Within GGA-PBEsol, HfWCSn (R3m) is found to have a formation energy of -0.3 eV/atom.

Within PET-MAD-S 1.6 (machine-learned potential), Al2B4N3As3 (P3m1) (remark: doubtful: it includes the strain energy of another functional's geometry) is found to have a formation energy of 0.2 eV/atom.

GeTi2O6 (C222) was studied in GGA-PBE, where its formation energy equals -2.6 eV/atom.

Ba2Zr2Pd3O8 (I4/mmm) was studied in GGA-PBE (remark: doubtful: it includes the strain energy of another functional's geometry), where its formation energy equals -1.6 eV/atom.

Within GGA-PBEsol, Rb3TaNb2O9 (Cm) is found to have a formation energy of -2.6 eV/atom.

Within GGA-PBE, Ti4TaGa4Al (C2/m) is found to have a formation energy of -0.4 eV/atom.

NaAgNb2O6 (R3) was studied in SevenNet-0 (machine-learned potential), where its formation energy equals -2.1 eV/atom.

AlSb (I-4m2) was studied in PET-OMat-S (machine-learned potential), where its formation energy equals 0.1 eV/atom. Experimentally, AlSb (F-43m) has a formation enthalpy of -50.4 kJ/mol (298 K).

Within GGA-PBEsol, ZrSi5C5Sn (Cm) is found to have a formation energy of 0.1 eV/atom.

LiSrLaZr3O9 (P3m1) was studied in GGA-PBE, where its formation energy equals -3.2 eV/atom.

Mo4SSe4Te3 (P3m1) was studied in GGA-PBEsol (remark: doubtful: it includes the strain energy of another functional's geometry), where its formation energy equals -0.6 eV/atom.

InGa2Sb3 (P3m1) was studied in DFT-LDA (remark: doubtful: it includes the strain energy of another functional's geometry), where its formation energy equals -0.1 eV/atom.